Q: What does r2SCAN give for LaAuAl [Imm2]?
A: The field gradient Vzz (Al) is 1.13 ×10²¹ V/m², the field gradient's asymmetry (Al) is 0.11, the quadrupole coupling size (Al) is 4.00 MHz and the highest NQR line (Al) is 1.20 MHz.